First-principles data

formula; symmetry; system; functional; remark; result
Cr1 Mn1 O6 Y2; P2_1/c; -; DFT (r2SCAN); not the ground state; "calculated widest gap near the Fermi level 0.589 eV; calculated gap between filled and empty levels 0.589 eV"
rock-salt YP; Fm-3m; Te substituting for P, 1 in 16; DFT (LDA); doubtful: it includes the strain energy of another functional's geometry; substitution energy 0.22 eV
Ag1 Mg4 Y5; P4/mmm; -; optB88-vdW; -; density of states within about 0.4 eV of the Fermi level 1.047 states/eV per atom
Ca2 O8 Sn1 Ti2(110) surface; C2/m; 10.5 Å thick layer; LDA+U; doubtful: it includes the strain energy of another functional's geometry; surface energy 1.22 J/m²
C1 Ge2 Si9; Cm; phosphorus substitutional on silicon (site 3 of 5), 1 out of 36; hybrid DFT (HSE06); -; "calculated widest gap near the Fermi level 0.982 eV; calculated gap between filled and empty levels 0.000 eV"
Ge1 O8 Si2 Sn1; P1; -; DFT (PBEsol); doubtful; hole mass (harmonic mean over directions) 3.124 m_e
HfPdAgIn; F-43m; -; hybrid DFT (HSE06); -; calculated band gap 0.00 eV
As3 P1 S2 Te4; Cm; -; rVV10; -; "hole mass (harmonic mean over directions) 0.252 m_e; shear modulus (Hill average) 18.06 GPa; Young's modulus (Hill average) 43.47 GPa; highest zone-centre vibration of the computed cell 270.8 cm⁻¹; energy of mixing from Te2As2S and Te2P2S in the R-3m structure 0.879 meV/atom; Poisson's ratio (Hill average) 0.204"
Co1 Ni5 Pd2(001) surface; Immm; 22.5 Å thick layer; BEEF-vdW; doubtful: it includes the strain energy of another functional's geometry; surface energy 1.89 J/m²
chalcopyrite CuAlTe2; -; titanium substitutional on aluminum, 1 out of 8; DFT (r2SCAN); -; "net spin moment of the cell 1.002 μB; largest spin moment on one atom 0.939 μB"
Ca1 Sn2 Sr1 Zn2(11-20) surface; P3m1; 7.0 Å thick layer; vdW-DF2; -; work function 3.38 eV
Au5 Bi1 Mg1; P4/mmm; -; DFT (r2SCAN); -; density of states within about 0.4 eV of the Fermi level 0.343 states/eV per atom
EuTaO4; C2/c; N substituting for O (3-fold site), 1 in 16; DFT (r2SCAN); -; "density of states within about 0.4 eV of the Fermi level 0.233 states/eV per atom; spin polarisation near the Fermi level 99.60 %; net spin moment of the cell 23 μB; largest spin moment on one atom 6.073 μB"
Mo2 Ta5(100) surface; I4/mmm; 8.1 Å thick layer; hybrid DFT (HSE06); doubtful: it includes the strain energy of another functional's geometry; surface energy 3.09 J/m²
C2 Mo1 Si1; R3m; neutral silicon-site vacancy, 28 atoms/cell; revTPSS; doubtful: the average over energy may be far from the value at the Fermi level itself, and can even change the other way; density of states within about 0.4 eV of the Fermi level 0.391 states/eV per atom
Br2 Co1 H4 O2; C2/m; neutral krypton in an interstitial position, 27 atoms/cell; DFT (PBEsol); -; largest shift of a host atom 2.300 Å
S2 Sn1; I4_1/amd; rhenium substitutional on tin, 1 out of 8; AM05; doubtful: it includes the strain energy of another functional's geometry; substitution energy 1.07 eV
MnFe2Pt; I4/mmm; (100) surface, 3.6 Å film; MACE-MPA-0 (machine-learned potential); not the ground state; surface energy 2.00 J/m²
Ag1 As2 Rb5; R-3m; tin substitutional on arsenic, 1 out of 8; AM05; -; "net spin moment of the cell 1 μB; largest spin moment on one atom 0.299 μB"
Ag4 La5(010) surface; C2/m; 6.0 Å thick layer; DFT (PBEsol); -; calculated band gap 0.00 eV
Ta2WMn; Fm-3m; -; DFT (PBEsol); -; bulk modulus 254 GPa
TiNi4Cu; F-43m; neutral Cu-on-Ni antisite, 24-atom cell; WC; -; density of states within about 0.4 eV of the Fermi level 0.718 states/eV per atom
TaNbIn; I4mm; -; DFT (PBEsol); -; energy of formation 0.05 eV per atom
Pd1 Ta4; Fmmm; -; DFT (r2SCAN); -; "lattice constant a 3.413 Å; lattice constant b 4.548 Å; lattice constant c 22.32 Å; density 15.92 g/cm³; mean distance to the nearest neighbour 2.779 Å; shortest distance between two atoms 2.742 Å"